Se-for-Ge/Si substitution at the NiSi0.5Ge0.5(10-1)/Si0.5Ge0.5(111) heterointerface (1.88×10¹⁴ per cm²) was studied in hybrid DFT (HSE06) (remark: an idealized interface; the same calculation in r2SCAN failed its lab check), where its energy relative to the main interface site (in place of Ge, in the interior of Si0.5Ge0.5) equals 2.69 eV, its energy relative to the main interface site (in place of Ge, in the third atomic layer of Si0.5Ge0.5) equals 1.95 eV, its energy relative to the main interface site (in place of Ge, in the first atomic layer of NiSi0.5Ge0.5) equals 0.00 eV and its energy relative to the main interface site (in place of Ge, in the interior of NiSi0.5Ge0.5) equals 1.75 eV. Sn_Ga substitutional defect at the interface between Pt(110) and β-Ga2O3(100) (1.89×10¹⁴ per cm²) was studied in DFT (r2SCAN) (remark: a lone dopant may differ; an idealized interface; this method failed its lab check on Si and Ge), where its energy relative to the main interface site (in place of Ga, in the interior of β-Ga2O3) equals 1.65 eV, its energy relative to the main interface site (in place of Ga, in the sixth atomic layer of β-Ga2O3) equals 1.41 eV, its energy relative to the main interface site (in place of Ga, in the fourth atomic layer of β-Ga2O3) equals 1.66 eV and its energy relative to the main interface site (in place of Ga, in the first atomic layer of β-Ga2O3) equals 0.00 eV. substitutional Zn on the Ga site at the As-terminated ErAs(001)/GaAs(001) interface (1.56×10¹⁴ per cm²) was studied in hybrid DFT (HSE06) (remark: an idealized interface; the same calculation in r2SCAN failed its lab check on Si and Ge), where its energy relative to the main interface site (in place of Ga, in the interior of GaAs) equals 0.10 eV, its energy relative to the main interface site (in place of Ga, in the fourth atomic layer of GaAs) equals 0.00 eV and its energy relative to the main interface site (in place of Ga, in the second atomic layer of GaAs) equals 0.07 eV. Within DFT (r2SCAN), As in place of Ge at the interface of NiGe(212) on Ge(001) (1.55×10¹⁴ per cm²) (remark: the contact is strongly strained; an idealized interface; this method failed its lab check) is found to have an energy relative to the main interface site (in place of Ge, in the interior of Ge) of 0.89 eV, an energy relative to the main interface site (in place of Ge, in the seventh atomic layer of Ge) of 0.73 eV, an energy relative to the main interface site (in place of Ge, in the third atomic layer of Ge) of 0.22 eV, an energy relative to the main interface site (in place of Ge, in the second atomic layer of Ge) of 0.10 eV, an energy relative to the main interface site (in place of Ge, in the first atomic layer of Ge) of 0.00 eV and an energy relative to the main interface site (in place of Ge, in the interior of NiGe) of 0.25 eV. Ga in place of Si at the interface of NiSi(101) on Si(111) (1.95×10¹⁴ per cm²) was studied in hybrid DFT (HSE06) (remark: an idealized interface; the same calculation in r2SCAN failed its lab check), where its energy relative to the main interface site (in place of Si, in the interior of Si) equals 1.22 eV, its energy relative to the main interface site (in place of Si, in the third atomic layer of Si) equals 0.93 eV, its energy relative to the main interface site (in place of Si, in the first atomic layer of NiSi) equals 0.00 eV and its energy relative to the main interface site (in place of Si, in the interior of NiSi) equals 0.39 eV. Within hybrid DFT (HSE06), Al in place of Si at the interface of NiSi(001) on Si(001) (1.12×10¹⁴ per cm²) (remark: the contact is strongly strained; this method puts another site lower; an idealized interface; the same calculation in r2SCAN failed its lab check) is found to have an energy relative to the main interface site (in place of Si, in the interior of Si) of 1.69 eV, an energy relative to the main interface site (in place of Si, in the third atomic layer of Si) of 1.04 eV, an energy relative to the main interface site (in place of Si, in the second atomic layer of NiSi) of -0.13 eV and an energy relative to the main interface site (in place of Si, in the interior of NiSi) of 0.13 eV. Within DFT (r2SCAN), Zn in place of Ge or Si at the interface of Si0.5Ge0.5 on Si(110) (1.19×10¹⁴ per cm²) (remark: the alloy is an ordered stand-in) is found to have an energy relative to the main interface site (in place of Si, in the second atomic layer of Si0.5Ge0.5) of 0.00 eV, an energy relative to the main interface site (in place of Ge, in the second atomic layer of Si0.5Ge0.5) of 0.04 eV, an energy relative to the main interface site (in place of Ge, in the interior of Si0.5Ge0.5) of -0.02 eV and an energy relative to the main interface site (in place of Si, in the interior of Si0.5Ge0.5) of -0.04 eV. As in place of Si at the interface of Pt2Si(001) on Si(001) (1.69×10¹⁴ per cm²) was studied in DFT (r2SCAN) (remark: the contact is strongly strained; an idealized interface; this method failed its lab check), where its energy relative to the main interface site (in place of Si, in the interior of Si) equals 0.23 eV, its energy relative to the main interface site (in place of Si, in the seventh atomic layer of Si) equals 0.22 eV, its energy relative to the main interface site (in place of Si, in the third atomic layer of Si) equals 0.11 eV, its energy relative to the main interface site (in place of Si, in the second atomic layer of Si) equals 0.10 eV, its energy relative to the main interface site (in place of Si, in the interface) equals 0.14 eV and its energy relative to the main interface site (in place of Si, in the first atomic layer of Si) equals 0.00 eV. Tl in place of Ge at the interface of GaAs on Ge(001) (1.55×10¹⁴ per cm²) was studied in DFT (r2SCAN), where its energy relative to the main interface site (in place of Ge, in the interior of Ge) equals 0.60 eV, its energy relative to the main interface site (in place of Ge, in the seventh atomic layer of Ge) equals 0.61 eV, its energy relative to the main interface site (in place of Ge, in the third atomic layer of Ge) equals 0.61 eV, its energy relative to the main interface site (in place of Ge, in the second atomic layer of Ge) equals 0.65 eV and its energy relative to the main interface site (in place of Ge, in the first atomic layer of Ge) equals 0.00 eV. magnesium sitting on aluminum or gallium sites where the Al0.5Ga0.5As layer meets the underlying GaAs(001) (1.56×10¹⁴ per cm²) was studied in hybrid DFT (HSE06), where its energy relative to the main interface site (in place of Ga, in the interior of GaAs) equals -0.02 eV, its energy relative to the main interface site (in place of Ga, in the second atomic layer of GaAs) equals 0.01 eV, its energy relative to the main interface site (in place of Ga, in the first atomic layer of Al0.5Ga0.5As) equals 0.00 eV and its energy relative to the main interface site (in place of Ga, in the interior of Al0.5Ga0.5As) equals 0.04 eV. substitutional P on the Si site at the TaSi2(10-10)/Si(001) interface (1.12×10¹⁴ per cm²) was studied in DFT (r2SCAN) (remark: the contact is strongly strained; an idealized interface; this method failed its lab check), where its energy relative to the main interface site (in place of Si, in the second atomic layer of TaSi2) equals 0.26 eV and its energy relative to the main interface site (in place of Si, in the interior of TaSi2) equals 0.54 eV. Pt(311) contact on GaN(10-10) with Ga replaced by Be at the interface (2.02×10¹⁴ per cm²) was studied in DFT (r2SCAN) (remark: an idealized interface; this method failed its lab check on Si and Ge), where its energy relative to the main interface site (in place of Ga, in the interior of GaN) equals 1.33 eV, its energy relative to the main interface site (in place of Ga, in the sixth atomic layer of GaN) equals 1.16 eV, its energy relative to the main interface site (in place of Ga, in the third atomic layer of GaN) equals 0.69 eV, its energy relative to the main interface site (in place of Ga, in the second atomic layer of GaN) equals 0.34 eV and its energy relative to the main interface site (in place of Ga, in the first atomic layer of GaN) equals 0.00 eV. Al in place of Ge or Si at the interface of PtSi(110) on Si0.5Ge0.5(111) (1.25×10¹⁴ per cm²) was studied in hybrid DFT (HSE06) (remark: an idealized interface; the same calculation in r2SCAN failed its lab check), where its energy relative to the main interface site (in place of Si, in the interior of Si0.5Ge0.5) equals 1.84 eV, its energy relative to the main interface site (in place of Si, in the third atomic layer of Si0.5Ge0.5) equals 1.68 eV, its energy relative to the main interface site (in place of Si, in the third atomic layer of PtSi) equals 0.04 eV, its energy relative to the main interface site (in place of Si, in the fourth atomic layer of PtSi) equals 0.00 eV and its energy relative to the main interface site (in place of Si, in the interior of PtSi) equals -0.05 eV. substitutional In on the Ge site at the NiGe(212)/Ge(001) interface (1.55×10¹⁴ per cm²) was studied in DFT (r2SCAN) (remark: the contact is strongly strained; an idealized interface; this method failed its lab check), where its energy relative to the main interface site (in place of Ge, in the interior of Ge) equals 0.87 eV, its energy relative to the main interface site (in place of Ge, in the seventh atomic layer of Ge) equals 0.84 eV, its energy relative to the main interface site (in place of Ge, in the third atomic layer of Ge) equals 0.33 eV, its energy relative to the main interface site (in place of Ge, in the second atomic layer of Ge) equals 0.09 eV, its energy relative to the main interface site (in place of Ge, in the first atomic layer of Ge) equals 0.02 eV and its energy relative to the main interface site (in place of Ge, in the second atomic layer of NiGe) equals 0.10 eV. Within hybrid DFT (HSE06), substitutional Ge on the Al, Ga or In site at the In0.5Al0.5P/In0.5Ga0.5P(001) heterointerface (1.55×10¹⁴ per cm²) is found to have an energy relative to the main interface site (in place of In, in the interior of In0.5Ga0.5P) of 0.00 eV, an energy relative to the main interface site (in place of In, in the second atomic layer of In0.5Ga0.5P) of 0.00 eV, an energy relative to the main interface site (in place of In, in the first atomic layer of In0.5Al0.5P) of 0.01 eV and an energy relative to the main interface site (in place of In, in the interior of In0.5Al0.5P) of 0.01 eV. titanium substitution for nickel at the NiSi(001)/Si(001) interface (1.12×10¹⁴ per cm²) was studied in DFT (r2SCAN) (remark: the contact is strongly strained; an idealized interface; this method failed its lab check), where its energy relative to the main interface site (as an interstitial, in the interior of Si) equals 3.02 eV, its energy relative to the main interface site (in place of Ni, in the third atomic layer of NiSi) equals 0.00 eV, its energy relative to the main interface site (in place of Ni, in the fourth atomic layer of NiSi) equals 0.51 eV and its energy relative to the main interface site (in place of Ni, in the interior of NiSi) equals 1.86 eV. Bi replacing Ge or Si at the interface between Si0.5Ge0.5 and the Si(001) substrate (1.69×10¹⁴ per cm²) was studied in DFT (r2SCAN) (remark: the alloy is an ordered stand-in), where its energy relative to the main interface site (in place of Si, in the interior of Si) equals 0.01 eV, its energy relative to the main interface site (in place of Si, in the sixth atomic layer of Si) equals 0.01 eV, its energy relative to the main interface site (in place of Si, in the third atomic layer of Si) equals 0.00 eV, its energy relative to the main interface site (in place of Si, in the first atomic layer of Si) equals 0.01 eV, its energy relative to the main interface site (in place of Ge, in the first atomic layer of Si0.5Ge0.5) equals 0.02 eV and its energy relative to the main interface site (in place of Ge, in the second atomic layer of Si0.5Ge0.5) equals 0.00 eV. indium sitting on aluminum or gallium sites where the Al0.5Ga0.5As layer meets the underlying GaAs(001) (1.56×10¹⁴ per cm²) was studied in hybrid DFT (HSE06), where its energy relative to the main interface site (in place of Ga, in the interior of GaAs) equals 0.04 eV, its energy relative to the main interface site (in place of Ga, in the second atomic layer of GaAs) equals 0.03 eV, its energy relative to the main interface site (in place of Ga, in the first atomic layer of Al0.5Ga0.5As) equals 0.00 eV and its energy relative to the main interface site (in place of Ga, in the interior of Al0.5Ga0.5As) equals -0.02 eV. Within hybrid DFT (HSE06), substitutional As on the Si site at the NiSi(212)/Si(001) interface (1.69×10¹⁴ per cm²) (remark: a nearly equal site gives another shift; the contact is strongly strained; an idealized interface; the same calculation in r2SCAN failed its lab check) is found to have an energy relative to the main interface site (in place of Si, in the interior of Si) of 0.78 eV, an energy relative to the main interface site (in place of Si, in the third atomic layer of Si) of 0.11 eV, an energy relative to the main interface site (in place of Si, in the second atomic layer of Si) of 0.00 eV, an energy relative to the main interface site (in place of Si, in the first atomic layer of Si) of 0.04 eV and an energy relative to the main interface site (in place of Si, in the interior of NiSi) of 0.83 eV. Within DFT (r2SCAN), Ga replacing Ge or Si at the interface between Si0.75Ge0.25 and the Si(001) substrate (1.69×10¹⁴ per cm²) (remark: the alloy is an ordered stand-in) is found to have an energy relative to the main interface site (in place of Ge, in the second atomic layer of Si0.75Ge0.25) of 0.04 eV, an energy relative to the main interface site (in place of Si, in the second atomic layer of Si0.75Ge0.25) of 0.00 eV and an energy relative to the main interface site (in place of Si, in the interior of Si0.75Ge0.25) of -0.04 eV. Within hybrid DFT (HSE06), Al replacing Ge or Si at the interface between Si0.5Ge0.5 and the Si(001) substrate (1.69×10¹⁴ per cm²) (remark: the alloy is an ordered stand-in) is found to have an energy relative to the main interface site (in place of Si, in the interior of Si) of 0.35 eV, an energy relative to the main interface site (in place of Ge, in the second atomic layer of Si0.5Ge0.5) of 0.06 eV, an energy relative to the main interface site (in place of Si, in the second atomic layer of Si0.5Ge0.5) of 0.00 eV and an energy relative to the main interface site (in place of Si, in the interior of Si0.5Ge0.5) of -0.07 eV. Within DFT (r2SCAN), As_Si at the NiSi2(110)/Si(110) interface (1.59×10¹⁴ per cm²) (remark: a nearly equal site gives another shift; an idealized interface; this method failed its lab check) is found to have an energy relative to the main interface site (in place of Si, in the interior of Si) of 0.52 eV, an energy relative to the main interface site (in place of Si, in the fifth atomic layer of Si) of 0.44 eV, an energy relative to the main interface site (in place of Si, in the third atomic layer of Si) of 0.30 eV, an energy relative to the main interface site (in place of Si, in the second atomic layer of Si) of 0.00 eV, an energy relative to the main interface site (in place of Si, in the first atomic layer of Si) of 0.09 eV and an energy relative to the main interface site (in place of Si, in the interior of NiSi2) of 0.87 eV. Within DFT (r2SCAN), Sn-for-Ge/Si substitution at the Ti5Si3(0001)/Si0.5Ge0.5(111) heterointerface (1.88×10¹⁴ per cm²) (remark: another sort of site lies lower; the contact is strongly strained; an idealized interface; this method failed its lab check) is found to have an energy relative to the main interface site (in place of Ge, in the first atomic layer of Si0.5Ge0.5) of 0.43 eV, an energy relative to the main interface site (as an interstitial, in the interior of Ti5Si3) of 0.76 eV, an energy relative to the main interface site (in place of Ti, in the interior of Ti5Si3) of 0.83 eV and an energy relative to the main interface site (in place of Si, in the interior of Ti5Si3) of 0.89 eV. chlorine interstitial defect at the junction of C49-TiSi2(010) with silicon (001) (1.69×10¹⁴ per cm²) was studied in DFT (r2SCAN) (remark: another sort of site lies lower; the contact is strongly strained; a lone dopant may differ; an idealized interface; this method failed its lab check), where its energy relative to the main interface site (as an interstitial, in the interior of Si) equals 3.38 eV, its energy relative to the main interface site (as an interstitial, in the interface) equals 0.00 eV, its energy relative to the main interface site (in place of Si, in the first atomic layer of C49-TiSi2) equals -0.79 eV, its energy relative to the main interface site (as an interstitial, in the interior of C49-TiSi2) equals 6.84 eV and its energy relative to the main interface site (in place of Si, in the interior of C49-TiSi2) equals 2.94 eV. Within hybrid DFT (HSE06), lead occupying the germanium site at the interface of GaAs grown on (110)-oriented germanium (1.46×10¹⁴ per cm²) is found to have an energy relative to the main interface site (in place of Ge, in the interior of Ge) of 0.09 eV, an energy relative to the main interface site (in place of Ge, in the second atomic layer of Ge) of 0.07 eV and an energy relative to the main interface site (in place of Ge, in the first atomic layer of Ge) of 0.00 eV. Within hybrid DFT (HSE06), Sn-for-Ga substitution at the Au/GaAs interface, Au(001) on GaAs(001) (1.56×10¹⁴ per cm²) (remark: a lone dopant may differ; an idealized interface; the same calculation in r2SCAN failed its lab check on Si and Ge) is found to have an energy relative to the main interface site (in place of Ga, in the interior of GaAs) of 1.36 eV, an energy relative to the main interface site (in place of Ga, in the third atomic layer of GaAs) of 0.51 eV and an energy relative to the main interface site (in place of Ga, in the first atomic layer of GaAs) of 0.00 eV. Se incorporated on Ge or Si sites at the boundary between the Ge layer and the underlying Si(111) (1.95×10¹⁴ per cm²) was studied in DFT (r2SCAN), where its energy relative to the main interface site (in place of Ge, in the interior of Ge) equals 0.18 eV. hafnium sitting on germanium or silicon sites where the SiO2 layer meets the underlying Si0.75Ge0.25(001) (1.66×10¹⁴ per cm²) was studied in hybrid DFT (HSE06) (remark: energies inside the oxide are probably several eV too high; a lone dopant may differ; an idealized interface; this method failed its lab check), where its energy relative to the main interface site (in place of Si, in the interior of Si0.75Ge0.25) equals 3.61 eV, its energy relative to the main interface site (in place of Si, in the interface) equals 0.00 eV and its energy relative to the main interface site (in place of Si, in the interior of SiO2) equals -0.03 eV. Within hybrid DFT (HSE06), substitutional Sb on the Ge site at the NiGe(010)/Ge(001) interface (1.55×10¹⁴ per cm²) (remark: a lone dopant may differ; an idealized interface; the same calculation in r2SCAN failed its lab check) is found to have an energy relative to the main interface site (in place of Ge, in the interior of Ge) of 0.99 eV, an energy relative to the main interface site (in place of Ge, in the third atomic layer of Ge) of 0.26 eV, an energy relative to the main interface site (in place of Ge, in the second atomic layer of Ge) of 0.12 eV, an energy relative to the main interface site (in place of Ge, in the first atomic layer of Ge) of 0.00 eV and an energy relative to the main interface site (in place of Ge, in the interior of NiGe) of 0.40 eV. Within DFT (r2SCAN), As_Ge or As_Si at the Ge/Si0.25Ge0.75(001) heterointerface (1.59×10¹⁴ per cm²) (remark: the alloy is an ordered stand-in) is found to have an energy relative to the main interface site (in place of Ge, in the first atomic layer of Ge) of 0.04 eV and an energy relative to the main interface site (in place of Ge, in the interior of Ge) of 0.05 eV. Within hybrid DFT (HSE06), Sn in place of Si at the interface of WSi2(110) on Si(001) (1.12×10¹⁴ per cm²) (remark: an idealized interface; the same calculation in r2SCAN failed its lab check) is found to have an energy relative to the main interface site (in place of Si, in the interior of Si) of 0.49 eV, an energy relative to the main interface site (in place of Si, in the third atomic layer of Si) of 0.25 eV, an energy relative to the main interface site (in place of Si, in the second atomic layer of Si) of 0.17 eV, an energy relative to the main interface site (in place of Si, in the first atomic layer of Si) of 0.00 eV and an energy relative to the main interface site (in place of Si, in the interior of WSi2) of 2.20 eV. Within DFT (r2SCAN), substitutional Y on the Ti site at the C49-TiSi2(010)/Si0.5Ge0.5(001) interface (1.62×10¹⁴ per cm²) (remark: an idealized interface; this method failed its lab check) is found to have an energy relative to the main interface site (as an interstitial, in the interior of Si0.5Ge0.5) of 4.23 eV, an energy relative to the main interface site (in place of Ti, in the second atomic layer of C49-TiSi2) of 0.00 eV and an energy relative to the main interface site (in place of Ti, in the interior of C49-TiSi2) of 1.57 eV.